Calculated properties

- 6R-CaSi2 (R-3m), (11-20) surface, 7.8 Å film: DFT (PBE) N(E) within ~0.2 eV of E_F 0.293 states/eV per atom
- (110) Al2MnCu surface (P4/mmm), 8.0 Å thin film: DFT (PBE) N(E) within ~0.2 eV of E_F 0.559 states/eV per atom, spin polarization near the Fermi level -16.63 %, largest local magnetic moment (spin contribution) 3.063 μ_B
- (10-10) SiC surface (P63/mmc), 12.4 Å thin film: DFT (PBEsol) N(E) within ~0.2 eV of E_F 0.367 states/eV per atom
- (10-11) ReFe3 surface (P63/mmc), 8.8 Å thin film: DFT-LDA (remark: doubtful) N(E) within ~0.2 eV of E_F 1.207 states/eV per atom
- HfVN2 (P-6m2): DFT (PBEsol) N(E) within ~0.2 eV of E_F 0.444 states/eV per atom, mean carrier speed at the Fermi energy 3.258 10⁵ m/s
- Ir3Rh (C2/m): DFT (PBE) N(E) within ~0.2 eV of E_F 0.970 states/eV per atom, mean carrier speed at the Fermi energy 5.680 10⁵ m/s
- Mn3Sn (P63/mmc): DFT (PBEsol) (remark: doubtful) N(E) within ~0.2 eV of E_F 0.958 states/eV per atom, spin polarization near the Fermi level 18.64 %
- (100) ZrCuSiP surface (P4/nmm), 7.1 Å thin film: WC N(E) within ~0.2 eV of E_F 0.478 states/eV per atom
- Hf2CN (P-3m1), (10-10) surface, 5.4 Å film: DFT-LDA N(E) within ~0.2 eV of E_F 0.737 states/eV per atom
- TiAl (Pmmm): DFT (PBEsol) N(E) within ~0.2 eV of E_F 0.959 states/eV per atom
- (110) ZrSi2 surface (Fddd), 8.8 Å thin film: DFT (PBEsol) N(E) within ~0.2 eV of E_F 0.573 states/eV per atom
- HfZrN2 (I41/amd): vdW-DF-cx N(E) within ~0.2 eV of E_F 0.292 states/eV per atom